Computed values

According to DFT-PBEsol, Mg3S2Se (I-4m2) has an elastic constant C33 of 65.63 GPa, an elastic constant C44 of 25.69 GPa, a Poisson's ratio (Hill average) of 0.359, a longitudinal speed of sound in a polycrystal of 5.541 km/s, a transverse speed of sound in a polycrystal of 2.602 km/s and an elastic Debye temperature of 303.6 K.
At the DFT-PBEsol level, ordered Ga0.5Al0.5P (R3m) shows an elastic constant C33 of 170.3 GPa and an elastic constant C44 of 43.26 GPa.
According to DFT-PBEsol, ordered Si0.5Ge0.5 (R-3m) has an elastic constant C33 of 172.1 GPa, an elastic constant C44 of 50.37 GPa, a Poisson's ratio (Hill average) of 0.219, a Vickers hardness (empirical estimate) of 8.459 GPa, a longitudinal speed of sound in a polycrystal of 6.304 km/s and a transverse speed of sound in a polycrystal of 3.780 km/s.
At the DFT-r2SCAN level, SrMg2Bi2 (P-3m1) shows an elastic constant C33 of 66.24 GPa, an elastic constant C44 of 27.23 GPa, a Poisson's ratio (Hill average) of 0.218, a longitudinal speed of sound in a polycrystal of 3.529 km/s, a transverse speed of sound in a polycrystal of 2.120 km/s and an elastic Debye temperature of 219.9 K.